1. GaMe3 adsorbed on bare Re(0001), coverage 0.95 per nm², reacted: split into GaCH3 (on Re) and 2 × CH3 (on Re), 2 Ga-C bonds opened: rev-vdW-DF2 (remark: the same calculation in r2SCAN+rVV10 missed its lab check; other products may be lower) reactive adsorption energy from the gas (negative if exothermic) -3.23 eV
2. monoclinic Hf₀.₅Zr₀.₅O₂ (P21/c) alloyed with Si and Ce at 6.25% and 6.25% of the metal sites, respectively, stress-free, one quasi-random Hf14Zr14Si2Ce2O64 cell: HSE06 on r²SCAN+rVV10 geometries (remark: not checked against measurements; the monoclinic phase is strongly distorted) calculated band gap (counting any defect levels) 4.02 eV